Computed values

Crystal	System	Theory	Remark	Surface reaction barrier from the adsorbed reactant, E_act [eV]	Energy of the transition state above the separated reactants [eV]	Energy barrier of the reverse step [eV]	Overall kinetic barrier (largest cumulative energy climb between any state and a later one) [eV]
clean Si(001)-2×1, with one C atom in the nearest like top site that isn't bonded to the site	reaction SiH2Cl2(g) → SiHCl2* + H* (dissociative adsorption) at the two atoms of one dimer (bare Si and bare Si), 2.36 nm² cell	HSE06-D3(BJ)//r²SCAN+rVV10	r2SCAN+rVV10 missed its lab check on barriers	0.22	-0.38	2.23	0.22